Calculated properties

With HSE06@PBE, we obtain for ordered SnGe1.5Si0.5N4 (Cm) (+0.5% biaxial strain in the (001) plane) a calculated smallest direct gap of 2.283 eV.